Computed values

- gaseous AgCl(CNMe), name: chloro(methyl isocyanide)silver: binary-encounter-Bethe (BEB) theory on G0W0 levels//ωB97X-D3(BJ) (remark: not checked against measurements) electron-impact total ionization cross section (TICS) at 70 eV 16.2 Å², electron-impact total ionization cross section (TICS) at 100 eV 15.8 Å², electron-impact total ionization cross section (TICS) at 200 eV 12.8 Å², electron-impact total ionization cross section (TICS) at 500 eV 7.72 Å², electron-impact total ionization cross section (TICS) at 1000 eV 4.73 Å²